First-principles data

formula & system & method & remark & energy relative to the polar phase [meV per 5-atom cell] \\
\hline
an α-In2Se3-type monolayer of In2S3 & at +1% biaxial strain, in a form with sixfold metals and the middle anion moved towards a lower metal, on the polar form's lattice & r2SCAN & not checked against measurements & 45.59 \\